Simulation summary

a-InGaZnO<sub>4</sub> terminated by OH at an areal density of 6.9 nm⁻², band of the bend of OH bonded to two Zn (the lower in wavenumber of 2 such; one mode per cell) at the reacting site after the step O-H* + HfCl4 → O-HfCl3* + HCl, cell area 1.2 nm²; r2SCAN+rVV10 (remark: such values missed their lab check in r2SCAN+rVV10; one small patch, and a learned potential made the glass; the product may have lower forms); harmonic vibrational wavenumber ν̃: 575 1/cm; harmonic frequency with H replaced by D: 430 1/cm
hydroxylated m-HfO<sub>2</sub>(-111) (2.3 terminal OH nm⁻², 2.3 bridging OH nm⁻²), reaction O-H* + Ta(NtBu)(NEt2)3 → O-Ta(NtBu)(NEt2)2* + HNEt2 (first ligand exchange), 1.31 nm² surface cell; HSE06-D3(BJ)//r2SCAN+rVV10 (remark: r2SCAN+rVV10 missed its lab check on barriers; the path ends above the lowest product, and the step's own rise may be far lower); energetic span δE, max(E<sub>j</sub> − E<sub>i</sub>) with state j after state i, desorption included: 1.17 eV
Q³ α-cristobalite SiO<sub>2</sub>(101) surface (4.9 SiOH nm⁻²), band of the Mo-Cl stretch of Cl bonded to Mo (one mode per cell) at the reacting site before the step O-MoCl3(OH)* + H2O → O-MoCl2(OH)2* + HCl (earlier: MoCl5 binds at O-H and loses Cl as HCl, then H2O replaces the grafted group's Cl with OH, releasing HCl), cell area 1.6 nm²; rev-vdW-DF2; mean bond distance of the stretching bonds: 2.273 Å
bare TiN (100) substrate, N atom (in C12H29N3Ta; bonded to 2 C and Ta) of the adsorbed product of the step Ta(NtBu)(NEt2)3 → Ta(NtBu)(NEt2)2* + NEt2*, at a coverage of 0.86/nm²; r2SCAN on r2SCAN+rVV10 geometries (remark: the product may have lower forms); ground-state q<sub>Bader</sub>(N): -1.27 e